compound  system  method  remark  result
(101̄0) surface of AlN with one OH bonded to each outermost aluminum atom and one H to each outermost nitrogen atom  etch step *Al + *OH + HF(g) + H2O(g) → *Al-F + H2O(g) + H2O(g) (HF turning OH into H2O, with H2O as the proton's relay), simulation box with 0.93 nm² in-plane area  transition-state theory on r2SCAN+rVV10  not checked against measurements; the products lie above the transition state; the surface is metastable, as it has a lower form  log10 of the rate constant of crossing the barrier in s⁻¹ (from the adsorbed state, 25 °C) 7.5; log10 of the rate constant of crossing the barrier in s⁻¹ (from the adsorbed state, 250 °C) 9.6; log10 of the rate constant of crossing the barrier in s⁻¹ (from the adsorbed state, 600 °C) 10.7
(101) surface of α-cristobalite SiO₂ with 4.9 Q³ silanols per nm²  reaction O-H* + Si2Cl6 + H2O → O-Si(SiCl3)Cl2* + HCl + H2O (first ligand exchange; SiCl3 = trichlorosilyl), simulation box cross-sectional area: 1.63 nm2  transition-state theory on HSE06-D3(BJ)//r2SCAN+rVV10 with a ωB97M-V cluster correction  r2SCAN+rVV10 missed its lab check on barriers; the products lie above the transition state  log10 of the rate constant of crossing the barrier in s⁻¹ (from the adsorbed state, 100 °C) 4.0; log10 of the rate constant of crossing the barrier in s⁻¹ (from the adsorbed state, 200 °C) 5.4; log10 of the rate constant of crossing the barrier in s⁻¹ (from the adsorbed state, 300 °C) 6.3; log10 of the rate constant of crossing the barrier in s⁻¹ (from the adsorbed state, 400 °C) 6.9
2×1-reconstructed Ge(001), otherwise H-terminated  reaction Ga(C2H5)2* → GaH(C2H5)* + C2H4(g) (β-hydride elimination; the group's β H atom goes to the Ga atom that bore the alkyl) at the two atoms of one dimer (Ge-Ga(C2H5)2 and Ge-H), slab model with a 2.56 nm² lateral cell  transition-state theory on HSE06-D3(BJ)//r2SCAN+rVV10  not checked against measurements; the products lie above the transition state  log10 of the rate constant of crossing the barrier in s⁻¹ (300 °C) 0.5; log10 of the rate constant of crossing the barrier in s⁻¹ (400 °C) 2.4; log10 of the rate constant of crossing the barrier in s⁻¹ (500 °C) 3.7
clean Si(001)-(2×1)  reaction SnH4(g) → SnH3* + H* (dissociative adsorption) at the two atoms of one dimer (bare Ge and bare Ge), slab model with a 2.36 nm² lateral cell  transition-state theory on rev-vdW-DF2//r2SCAN+rVV10  r2SCAN+rVV10 missed its lab check on barriers  log10 of the rate constant of crossing the barrier in s⁻¹ (from the adsorbed state, 800 °C) 9.9; log10 of the rate constant of crossing the barrier in s⁻¹ (from the adsorbed state, 1000 °C) 10.2
hydroxylated α-Al2O3(0001), with 15.3 bridging OH per nm²  reaction O-H* + Ti(OMe)4 → O-Ti(OMe)3* + MeOH (first ligand exchange), 1.37 nm² cell  transition-state theory on r2SCAN+rVV10  this method missed its lab check on barriers; a higher saddle may lie on the way  log10 of the rate constant of crossing the barrier in s⁻¹ (from the adsorbed state, 100 °C) 5.5; log10 of the rate constant of crossing the barrier in s⁻¹ (from the adsorbed state, 200 °C) 6.9; log10 of the rate constant of crossing the barrier in s⁻¹ (from the adsorbed state, 300 °C) 7.8; log10 of the rate constant of crossing the barrier in s⁻¹ (from the adsorbed state, 400 °C) 8.4
Si(100)-(2×1):H (one H per dimer atom)  reaction Si-H* + AlMe2Cl → Si-Me* + AlHMeCl (ligand's swap with surface hydrogen), simulation box cross-sectional area: 1.18 nm2  transition-state theory on rev-vdW-DF2//r2SCAN+rVV10  not checked against measurements  log10 of the rate constant of crossing the barrier in s⁻¹ (from the adsorbed state, 300 °C) 2.0; log10 of the rate constant of crossing the barrier in s⁻¹ (from the adsorbed state, 400 °C) 3.3
hydroxylated anatase TiO₂(001) with 4.7 terminal OH/nm²  reaction O-TiF3* + H2O → O-TiF2(OH)* + HF (co-reactant's ligand exchange; following O-H* + TiF4 → O-TiF3* + HF; the grafted Ti is bonded to one O and one OH of the surface), slab model with a 1.28 nm² lateral cell  transition-state theory on r2SCAN+rVV10  this method missed its lab check on barriers; the products lie above the transition state  log10 of the rate constant of crossing the barrier in s⁻¹ (from the adsorbed state, 300 °C) 5.6; log10 of the rate constant of crossing the barrier in s⁻¹ (from the adsorbed state, 400 °C) 6.5
β-Si₃N₄(0001) surface with 6.0 NH₂/nm² and 6.0 NH/nm²  reaction N-HfCl3* + N2H4 → N-HfCl2(NHNH2)* + HCl (co-reactant's ligand exchange; following N-H* + HfCl4 → N-HfCl3* + HCl; the grafted Hf is bonded to one N and three NH2 of the surface), slab model with a 1.50 nm² lateral cell  transition-state theory on rev-vdW-DF2//r2SCAN+rVV10  r2SCAN+rVV10 missed its lab check on barriers; a higher saddle may lie on the way; the products lie above the transition state; this method's largest rise lies between other states  log10 of the rate constant of crossing the barrier in s⁻¹ (from an intermediate, 100 °C) -0.4; log10 of the rate constant of crossing the barrier in s⁻¹ (from an intermediate, 200 °C) 2.4